Simulation summary

Within PBEsol+DMFT, Sr2MnO4 in I4/mmm (-1.2% biaxial strain in the (100) plane) (remark: not the ground state) is found to have a largest screened d-shell local moment in the paramagnetic phase of 2.929 μB and an instantaneous d-shell moment (maximum over sites) of 3.135 μB.

NiCu in Pm3̄m, no. 221 (using the PdCu cell parameters) was studied in PBEsol+DMFT, where its largest screened d-shell local moment in the paramagnetic phase equals 0.440 μB, its instantaneous d-shell moment (maximum over sites) equals 1.020 μB and its quasiparticle mass enhancement equals 3.106.

TaNbN in P4/nmm, no. 129 was studied in PBEsol+DMFT, where its largest screened d-shell local moment in the paramagnetic phase equals 0.102 μB, its instantaneous d-shell moment (maximum over sites) equals 1.701 μB and its quasiparticle mass enhancement equals 1.064.

Within PBEsol+DMFT, Ta2MoGa in P4/mmm is found to have a largest screened d-shell local moment in the paramagnetic phase of 0.096 μB, an instantaneous d-shell moment (maximum over sites) of 1.660 μB and a quasiparticle mass enhancement of 1.014.

rhombohedral PrNiO₃ was studied in PBEsol+DMFT, where its largest screened d-shell local moment in the paramagnetic phase equals 0.590 μB, its instantaneous d-shell moment (maximum over sites) equals 1.360 μB and its quasiparticle mass enhancement equals 2.647.

Ti₂AlAg in P4/mmm, no. 123 was studied in PBEsol+DMFT, where its largest screened d-shell local moment in the paramagnetic phase equals 0.464 μB, its instantaneous d-shell moment (maximum over sites) equals 1.709 μB and its quasiparticle mass enhancement equals 1.498.

hcp Ni in P6₃/mmc, no. 194 (+4.5% [11̄00]/[112̄0] shear strain) was studied in PBEsol+DMFT, where its largest screened d-shell local moment in the paramagnetic phase equals 0.333 μB, its instantaneous d-shell moment (maximum over sites) equals 1.041 μB and its quasiparticle mass enhancement equals 2.321.

Within PBEsol+DMFT, Ti₃MoCuNi in I4/mmm, no. 139 is found to have a largest screened d-shell local moment in the paramagnetic phase of 0.277 μB, an instantaneous d-shell moment (maximum over sites) of 1.732 μB and a quasiparticle mass enhancement of 1.237.

L21 Co₂FeAl (-1.5% [111] uniaxial strain) was studied in PBEsol+DMFT, where its largest screened d-shell local moment in the paramagnetic phase equals 2.556 μB and its instantaneous d-shell moment (maximum over sites) equals 2.771 μB.

ordered SrZr₀.₅Ti₀.₅N₂ in P4mm, no. 99 was studied in PBEsol+DMFT, where its largest screened d-shell local moment in the paramagnetic phase equals 0.029 μB and its instantaneous d-shell moment (maximum over sites) equals 1.357 μB.

Within PBEsol+DMFT, Zr₃Ti₃MgSe₂ in P6̄2m, no. 189 is found to have a largest screened d-shell local moment in the paramagnetic phase of 0.120 μB, an instantaneous d-shell moment (maximum over sites) of 1.686 μB and a quasiparticle mass enhancement of 1.116.

RuAu in P4/nmm, no. 129 was studied in PBEsol+DMFT, where its largest screened d-shell local moment in the paramagnetic phase equals 0.183 μB, its instantaneous d-shell moment (maximum over sites) equals 1.598 μB and its quasiparticle mass enhancement equals 1.210.

Within PBEsol+DMFT, SrRhGe₃ in I4mm, no. 107 (P = 5 GPa) is found to have a largest screened d-shell local moment in the paramagnetic phase of 0.038 μB, an instantaneous d-shell moment (maximum over sites) of 1.126 μB and a quasiparticle mass enhancement of 1.023.

Within PBEsol+DMFT, Ni₃AgN in Pm3̄m, no. 221 (biaxial ε_∥ = -3%, (001) plane) is found to have a largest screened d-shell local moment in the paramagnetic phase of 0.281 μB, an instantaneous d-shell moment (maximum over sites) of 1.054 μB and a quasiparticle mass enhancement of 1.744.

Y2PdAg in P4/mmm (+2% biaxial strain in the (110) plane) was studied in PBEsol+DMFT, where its largest screened d-shell local moment in the paramagnetic phase equals 0.010 μB, its instantaneous d-shell moment (maximum over sites) equals 0.745 μB and its quasiparticle mass enhancement equals 1.004.

Within PBEsol+DMFT, K₃NbSe₄ in I4̄3m, no. 217 is found to have a largest screened d-shell local moment in the paramagnetic phase of 0.068 μB and an instantaneous d-shell moment (maximum over sites) of 1.662 μB.

ZrRuN in P4/nmm, no. 129 was studied in PBEsol+DMFT, where its largest screened d-shell local moment in the paramagnetic phase equals 0.217 μB, its instantaneous d-shell moment (maximum over sites) equals 1.537 μB and its quasiparticle mass enhancement equals 1.238.

Within PBEsol+DMFT, Mg₃HfTi₂Ir₃Ga₃ in Imm2, no. 44 is found to have a largest screened d-shell local moment in the paramagnetic phase of 0.043 μB and an instantaneous d-shell moment (maximum over sites) of 1.627 μB.

Mg₂ZnNi in P4/mmm, no. 123 was studied in PBEsol+DMFT, where its largest screened d-shell local moment in the paramagnetic phase equals 0.059 μB, its instantaneous d-shell moment (maximum over sites) equals 0.852 μB and its quasiparticle mass enhancement equals 1.153.

Within PBEsol+DMFT, NiSe2 in P-3m1 (-1.2% biaxial strain in the (0001) plane) is found to have a largest screened d-shell local moment in the paramagnetic phase of 0.082 μB, an instantaneous d-shell moment (maximum over sites) of 1.084 μB and a quasiparticle mass enhancement of 1.137.

Within PBEsol+DMFT, TiNbAlN in P-6m2 is found to have a largest screened d-shell local moment in the paramagnetic phase of 0.116 μB, an instantaneous d-shell moment (maximum over sites) of 1.688 μB and a quasiparticle mass enhancement of 1.137.

ordered MoS₀.₅SeTe₀.₅ in P3m1, no. 156 was studied in PBEsol+DMFT, where its largest screened d-shell local moment in the paramagnetic phase equals 0.132 μB, its instantaneous d-shell moment (maximum over sites) equals 1.808 μB and its quasiparticle mass enhancement equals 1.124.

Within PBEsol+DMFT, PtMn₃B₂ in Fmm2, no. 42 is found to have a largest screened d-shell local moment in the paramagnetic phase of 2.573 μB and an instantaneous d-shell moment (maximum over sites) of 3.029 μB.

Fe₂Ga₂S₅ in P3̄m1, no. 164 was studied in PBEsol+DMFT (remark: not the ground state), where its largest screened d-shell local moment in the paramagnetic phase equals 3.760 μB and its instantaneous d-shell moment (maximum over sites) equals 3.797 μB.

Hf2TiNbN in P4/mmm was studied in PBEsol+DMFT, where its largest screened d-shell local moment in the paramagnetic phase equals 0.127 μB, its instantaneous d-shell moment (maximum over sites) equals 1.768 μB and its quasiparticle mass enhancement equals 1.095.

Within PBEsol+DMFT, TiV2Ga3 in Cmmm (-2.4% uniaxial strain along [010]) is found to have a largest screened d-shell local moment in the paramagnetic phase of 0.254 μB, an instantaneous d-shell moment (maximum over sites) of 1.857 μB and a quasiparticle mass enhancement of 1.296.

Within PBEsol+DMFT, CuCl3 in C2/m (-1.2% uniaxial strain along [001]) is found to have a largest screened d-shell local moment in the paramagnetic phase of 0.066 μB, an instantaneous d-shell moment (maximum over sites) of 0.501 μB and a quasiparticle mass enhancement of 1.023.

Within PBEsol+DMFT, Ca₂RhCuGa in Imm2, no. 44 (P = 2 GPa) is found to have a largest screened d-shell local moment in the paramagnetic phase of 0.038 μB, an instantaneous d-shell moment (maximum over sites) of 1.026 μB and a quasiparticle mass enhancement of 1.026.

Within PBEsol+DMFT, MoNi₂Al in P4/mmm, no. 123 (+4.5% [110]/[001] shear strain) is found to have a largest screened d-shell local moment in the paramagnetic phase of 0.111 μB, an instantaneous d-shell moment (maximum over sites) of 1.775 μB and a quasiparticle mass enhancement of 1.257.

Within PBEsol+DMFT, TaMoVCrC₂ in P4mm, no. 99 is found to have a largest screened d-shell local moment in the paramagnetic phase of 0.210 μB, an instantaneous d-shell moment (maximum over sites) of 1.920 μB and a quasiparticle mass enhancement of 1.173.

Rh₃Zn₂Sb in P3̄m1, no. 164 (+1% [112̄0] uniaxial strain) was studied in PBEsol+DMFT, where its largest screened d-shell local moment in the paramagnetic phase equals 0.070 μB, its instantaneous d-shell moment (maximum over sites) equals 1.093 μB and its quasiparticle mass enhancement equals 1.105.

TiAl in Pmma, no. 51 was studied in PBEsol+DMFT, where its largest screened d-shell local moment in the paramagnetic phase equals 0.289 μB, its instantaneous d-shell moment (maximum over sites) equals 1.680 μB and its quasiparticle mass enhancement equals 1.274.